Simulation summary

At the DFT-PBE level, BaTi3O6 (P4/mmm) (at 6 GPa) shows a density of states within about 0.2 eV of the Fermi energy of 0.366 states/eV per atom, a DOS spin polarization near EF of 54.30 % and a largest on-site spin moment of 1.014 μB.
At the DFT-PBE level, PdPtSi2 (P21/m, no. 11) (-0.5% [100] uniaxial strain) shows a density of states within about 0.2 eV of the Fermi energy of 0.234 states/eV per atom.
According to optB88-vdW, rock-salt TaC (Fm-3m) has a density of states within about 0.2 eV of the Fermi energy of 0.327 states/eV per atom and a ⟨vF⟩ of 9.288 10⁵ m/s.
At the WC level, W (Im-3m) (-4.5% biaxial strain in the (001) plane, other dimensions held) shows a density of states within about 0.2 eV of the Fermi energy of 0.473 states/eV per atom and a ⟨vF⟩ of 8.868 10⁵ m/s.
According to DFT-PBEsol, a sheet of GaSbTe3 has a density of states within about 0.2 eV of the Fermi energy of 0.396 states/eV per atom.
According to DFT (LDA), CuScF2Br2 (P4mm) has a density of states within about 0.2 eV of the Fermi energy of 0.152 states/eV per atom.
At the DFT (LDA) level, B2CoFe (P21/m, no. 11) shows a density of states within about 0.2 eV of the Fermi energy of 0.648 states/eV per atom, a DOS spin polarization near EF of -68.78 % and a largest on-site spin moment of 1.181 μB.
According to DFT-r2SCAN, PtPd4NiSi3 (Pm) has a density of states within about 0.2 eV of the Fermi energy of 0.230 states/eV per atom.
At the LAK level, Cu2La (P6/mmm, no. 191) (external pressure of 3 GPa) shows a density of states within about 0.2 eV of the Fermi energy of 0.567 states/eV per atom and a ⟨vF⟩ of 5.658 10⁵ m/s.
At the r²SCAN+rVV10 level, Mg2O2PSc (I4/mmm, no. 139) (external pressure of 8 GPa) shows a density of states within about 0.2 eV of the Fermi energy of 0.015 states/eV per atom.
In experiments on MnSn2 (I4/mcm), the ordered moment is 2.33 μB (for Mn). At the DFT-r2SCAN level, MnSn2 (I4/mcm, no. 140) shows a density of states within about 0.2 eV of the Fermi energy of 0.569 states/eV per atom, a DOS spin polarization near EF of -17.36 % and a largest on-site spin moment of 3.087 μB.
According to DFT-PBEsol, Ba2SnPbO6 (P4/mmm) (at 12 GPa) has a density of states within about 0.2 eV of the Fermi energy of 0.011 states/eV per atom.